Computed values

ordered Y3Sc0.5Al0.5N4 [C2/m, #12], -2% axial strain in the [001] direction / SevenNet-0 (machine-learned potential) / total energy per atom referenced to zero strain: 3.428 meV per atom / uniaxial stress σ (positive in tension): -4.071 GPa
NaGaSi2O6 [C2/c, #15], +0.75% axial strain in the [100] direction / HSE06@PBE / computed band gap: 5.91 eV